[SevenNet-0 (machine-learned potential)] Mg3CdZn2Te6 (P1), S substituting for Te (site 5 of 6), 1 in 24: substitutional energy = -0.7 eV